{"compound": "trigonal MgCd₃Se₄", "space_group": "P3m1, trigonal", "system": "neutral Cd monovacancy (site 2 of 3), 32-atom cell", "method": "DFT (LDA)", "highest spin moment of any atom [μB]": 0.000}
{"compound": "ErPd₂Sn", "system": "(110)-oriented film, about 9 Å thick, with La for the outermost Er", "method": "DFT-PBEsol", "highest spin moment of any atom [μB]": 2.556}
{"compound": "LiCrGe2O6", "space_group": "C2/c", "system": "(010) surface, 8.5 Å film", "method": "BEEF-vdW", "highest spin moment of any atom [μB]": 2.784}
{"compound": "PdNiF6", "space_group": "R-3", "method": "TASK", "highest spin moment of any atom [μB]": 1.777}
{"compound": "monoclinic AgCo₄MnTe₅Se₃", "space_group": "Cm, monoclinic", "method": "sX-LDA", "highest spin moment of any atom [μB]": 4.550}
{"compound": "Cd4Al15GeAs16S4", "space_group": "R3m", "method": "DFT (LDA)", "remark": "doubtful: the moment doesn't fit the electron count, so bands are partly filled on this k-mesh", "highest spin moment of any atom [μB]": 0.129}
{"compound": "orthorhombic NiMoO₄", "space_group": "Cmcm, orthorhombic", "system": "(1 1 0) face, 4.7 Å film", "method": "HISS", "highest spin moment of any atom [μB]": 1.748}
{"compound": "monoclinic InMnF₃", "space_group": "C2/m, monoclinic", "method": "DFT-r2SCAN", "remark": "not the ground state", "highest spin moment of any atom [μB]": 4.350}
{"compound": "melilite-type Sr₂MnGe₂OS₆", "system": "substitutional Sb impurity at the Ge site, 1 in 8", "method": "DFT-r2SCAN", "remark": "not the ground state", "highest spin moment of any atom [μB]": 4.351}
{"compound": "orthorhombic Ca₃FeN₃", "space_group": "Cmcm, orthorhombic", "method": "DFT-r2SCAN", "highest spin moment of any atom [μB]": 2.283}
{"compound": "monoclinic HfMnO₄", "space_group": "P2/c, monoclinic", "system": "(0 1 0) face, 15.4 Å film", "method": "r2SCAN+rVV10", "remark": "not the ground state", "highest spin moment of any atom [μB]": 2.562}
{"compound": "PrZnSbO", "space_group": "P4/nmm", "system": "(100) surface, 6.1 Å film", "method": "DFT-PBEsol", "highest spin moment of any atom [μB]": 1.912}
{"compound": "cubic Ba₂FeNbO₆", "space_group": "Fm-3m, cubic", "method": "DFT-r2SCAN", "remark": "not the ground state", "highest spin moment of any atom [μB]": 4.120}
{"compound": "triclinic V₂AgO₆", "space_group": "P-1, triclinic", "system": "(1 0 0) face, 13.8 Å film", "method": "DFT-r2SCAN", "highest spin moment of any atom [μB]": 0.460}
{"compound": "rhombohedral InNiO₃", "space_group": "R3c, rhombohedral", "system": "(11-20) face, 7.8 Å film", "method": "DFT-HSE06", "highest spin moment of any atom [μB]": 1.100}
{"compound": "tetragonal RbMnSe₂", "space_group": "I-4m2, tetragonal", "system": "(1 0 0) face, 5.9 Å film", "method": "PBEsol+SOC", "highest spin moment of any atom [μB]": 4.056, "largest single-atom μ_orb (magnitude) [μB]": 0.052}
{"compound": "tetragonal SnS₂", "space_group": "I4₁/amd, tetragonal", "system": "substitutional Ge impurity at the S site, 1 in 16", "method": "DFT (LDA)", "highest spin moment of any atom [μB]": 0.000}
{"compound": "monoclinic ZnMoF₆", "space_group": "C2/m, monoclinic", "system": "free-standing 2D crystal, 2 layers", "method": "LDA (VWN)", "highest spin moment of any atom [μB]": 1.236}
{"compound": "Ba₂AgSi", "system": "(11-20)-oriented film, about 9 Å thick (on the ordered crystal's own axes), with Cu for the outermost Ag", "method": "DFT-HSE06", "highest spin moment of any atom [μB]": 0.039}
{"compound": "NpRh2Ge2", "space_group": "I4/mmm", "system": "(100) surface, 4.0 Å film", "method": "DFT-r2SCAN", "remark": "doubtful: the result may have an error that comes from the set-up or the analysis", "highest spin moment of any atom [μB]": 3.656}
{"compound": "trigonal TiCr₂O₆", "space_group": "P-31m, trigonal", "method": "DFT-HSE06", "highest spin moment of any atom [μB]": 1.987}
{"compound": "orthorhombic MnSe", "space_group": "Pmm2, orthorhombic", "method": "DFT-r2SCAN", "highest spin moment of any atom [μB]": 4.360}
{"compound": "orthorhombic BeSiN2", "space_group": "Pna21", "system": "W substituting for Si, 1 in 16", "method": "DFT-PBEsol", "remark": "doubtful: two programs disagree under PBEsol", "highest spin moment of any atom [μB]": 0.826}
{"compound": "trigonal BaMnP₂Se₈", "space_group": "P-3, trigonal", "system": "(10-10) face, 5.3 Å film", "method": "r2SCAN+rVV10", "highest spin moment of any atom [μB]": 3.923}
{"compound": "Ni2GeO4", "space_group": "Fd-3m", "system": "V substituting for Ge, 1 in 4", "method": "DFT-r2SCAN", "highest spin moment of any atom [μB]": 1.665}
{"compound": "MgLa2VO6", "space_group": "R-3", "method": "DFT-HSE06", "highest spin moment of any atom [μB]": 0.834}
{"compound": "NaMn3O6", "space_group": "C2/m", "system": "(010) surface, 16.9 Å film", "method": "SOGGA", "highest spin moment of any atom [μB]": 3.539}
{"compound": "cubic Fr₂NaFeCl₆", "space_group": "Fm-3m, cubic", "system": "(1 1 0) face, 14.6 Å film", "method": "DFT-HSE06", "highest spin moment of any atom [μB]": 4.192}
{"compound": "MnBiSe₂Br", "system": "(001)-oriented film, about 13 Å thick", "method": "DFT (LDA)", "remark": "not the ground state", "highest spin moment of any atom [μB]": 4.152}
{"compound": "monoclinic Fe₂PtPd", "space_group": "P2/m, monoclinic", "method": "DFT-HSE06", "highest spin moment of any atom [μB]": 3.592}
{"compound": "rhombohedral Mn₃N₂", "space_group": "R-3c, rhombohedral", "system": "(0001) face, 6.8 Å film", "method": "DFT-PBEsol", "remark": "doubtful: two programs disagree under PBEsol", "highest spin moment of any atom [μB]": 1.857}
{"compound": "NpN", "space_group": "Fm-3m", "system": "(001) surface, 4.8 Å film", "method": "DFT-PBEsol", "remark": "doubtful: differences from other cells or methods may come from unequal k-meshes, smearings or other settings", "highest spin moment of any atom [μB]": 2.823}